Computed values

Q: What does GGA-PBEsol give for In2Au2O3S3 (space group C2) (-2% biaxial strain in the (100) plane)?
A: The lattice constant a is 13.20 Å, the lattice constant b is 3.959 Å, the lattice constant c is 8.184 Å, the density is 7.413 g/cm³, the mean distance to the nearest neighbour is 2.080 Å and the shortest distance from O to its first shell of neighbours is 2.058 Å.